Simulation summary

Crystal & System & Functional & Remark & O 1s XPS binding energy shift (initial-state approximation) referenced to the mean of all O sites in the defect-free film [eV] & Initial-state chemical shift of the O 1s XPS binding energy from the same atom's defect-free value [eV] \\
\hline
low-density a-InGaZnO4 model with ρ = 5.53 g·cm⁻³ & O atom (bonded to 2 Ga and 1 Zn; to 1 In, 2 Ga and 1 Zn without the defect; 2.96 Å from the defect) at interstitial H (charge -1; as a hydroxyl; nearest metals Zn at 2.4 Å, Zn at 2.5 Å, Zn at 2.6 Å, In at 3.3 Å and Ga at 3.4 Å) & r²SCAN & not checked against measurements; a learned potential made the glass; it may ionize in a larger cell; metals trap two of the electrons, and in HSE06 such forms are almost never as stable as charge +1; includes a lasting rearrangement of the glass; without the cell's charged background, about 0.2 eV higher per unit of positive charge; with the core hole its sign may differ & -0.25 & -1.00 \\